Computed values

Q: What does hybrid DFT (HSE06) give for near-interfacial V_O defect with one H atom added, a-Al2O3 on a-In3GaZn2O8 (1.3 Å into the amorphous Al2O3 from interface 1) (remark: one site in one model; a nearby site is lower; a lower state of another sort isn't counted; a lower structure may be missing; the passivant doesn't stay bonded at the defect; includes a wider rearrangement of the stack; its depth differs with its charge; not checked against measurements)?
A: The hydrogen binding energy with respect to interstitial H 5.8 Å into amorphous Al2O3 (positive = bound), Fermi level at the valence-band maximum of amorphous In3GaZn2O8 is 1.22 eV and the H dissociation energy to interstitial H 5.8 Å into a-Al2O3, E_F at the CBM of a-In3GaZn2O8 is 1.22 eV.